Simulation summary

SnSe (space group Cmcm), on the lattice of PbSe
functional: rev-vdW-DF2
conduction-band effective mass: 0.11 m₀

SrAl2HfO6 (space group No. 155)
functional: PBE
conduction-band effective mass: 0.62 m₀

KLiTe (space group No. 129), (001) biaxial strain, ε = -1.5%
functional: PBEsol
conduction-band effective mass: 0.24 m₀

molybdenum sulfide selenide (MoSeS) (space group No. 164)
functional: LDA
conduction-band effective mass: 0.59 m₀

MgZn4O5 (space group No. 186)
functional: r2SCAN
conduction-band effective mass: 0.24 m₀

calcite (calcium carbonate), (0001) biaxial strain, ε = +1.6%
functional: r2SCAN+D4
conduction-band effective mass: 1.72 m₀

Zn2Ge2AsP3 (space group No. 5), at 6 GPa
functional: r2SCAN
conduction-band effective mass: 0.36 m₀

2H-tungsten disulfide
functional: rVV10
conduction-band effective mass: 0.56 m₀

SnSSe, two-dimensional crystal
functional: MS2
conduction-band effective mass: 0.35 m₀

W4S3Se5 (space group No. 156)
functional: GFN1-xTB (tight binding)
conduction-band effective mass: 0.77 m₀

lanthanum yttrium oxide (LaYO3) (space group No. 164), (0001) biaxial strain, ε = +0.8%
functional: r2SCAN+D3(BJ)
conduction-band effective mass: 1.02 m₀

rock-salt magnesium sulfide (space group No. 225)
functional: PW91
conduction-band effective mass: 0.33 m₀

Mg2GeSiN4 (space group No. 7), ε = +3.6% along [100], all other strain components zero
functional: PBEsol
conduction-band effective mass: 0.29 m₀

SnPtS4 (space group P2/m)
functional: PBE
conduction-band effective mass: 0.45 m₀

cubic perovskite rubidium lead bromide, at 4 GPa
functional: PBE
conduction-band effective mass: 0.16 m₀

Al2Ga4P3As3 (space group No. 1), ε = -3% along [010], all other strain components zero
functional: r2SCAN
conduction-band effective mass: 0.39 m₀

willemite-II silicon nitride (space group No. 220), ε_biax = -4.5% in the (110) plane, all other strains zero
functional: GLLB-SC
conduction-band effective mass: 0.62 m₀
experimental value: Si3N4 (amorphous): electron mass 0.5 m_e (film, approximate value)

ferroelectric lithium tantalate, (11-20) biaxial strain, ε = +1.2%
functional: vdW-DF-cx
conduction-band effective mass: 0.84 m₀

SrCaGa2H2F8 (space group No. 139), (100) biaxial strain, ε = -1%
functional: PBEsol
remark: doubtful
conduction-band effective mass: 0.92 m₀

Sc2AlN3 (space group C2/m)
functional: PBE
conduction-band effective mass: 0.28 m₀

TiSiC2 (space group No. 186)
functional: LDA
conduction-band effective mass: 0.64 m₀

rutile TiO2 (space group P42/mnm)
functional: PBE
remark: doubtful
conduction-band effective mass: 0.87 m₀
experimental value: TiO2 (anatase, I41/amd): electron mass 1 m_e (single crystal)

Li2CuTeS3I (space group No. 8), (010) biaxial strain, ε = -1%
functional: GLLB-SC
conduction-band effective mass: 0.39 m₀

LaLuY2O6 (space group No. 6), -1% uniaxial strain parallel to [010]
functional: LAK
conduction-band effective mass: 1.22 m₀

Li2TaNbO6 (space group No. 5)
functional: r2SCAN
conduction-band effective mass: 1.82 m₀

SiGe5N8 (space group I-4), +1.5% biaxial strain in the (001) plane, other dimensions held
functional: LAK
conduction-band effective mass: 0.25 m₀

YGaAlN3 (space group P3m1), on the lattice of InGaAlN3
functional: PBEsol
conduction-band effective mass: 0.21 m₀

KLiTa2O6 (space group No. 5), (010) biaxial strain, ε = +2%
functional: PBEsol
conduction-band effective mass: 1.88 m₀

WMo3Te8 (space group No. 25), ε_biax = +1.6% in the (010) plane, all other strains zero
functional: r2SCAN+rVV10
remark: doubtful
conduction-band effective mass: 0.56 m₀

Ruddlesden-Popper Sr2ZrO4 (space group I4/mmm), -1.5% biaxial strain in the (001) plane
functional: PBEsol
remark: doubtful
conduction-band effective mass: 0.50 m₀

Mo2SSe3 (space group No. 187), ε_biax = -1.5% in the (0001) plane, all other strains zero
functional: PBE+D3(BJ)
conduction-band effective mass: 0.59 m₀

ScInO3 (space group No. 155), R32-ordered, unlike-pair fraction 88%
functional: PBEsol
conduction-band effective mass: 0.33 m₀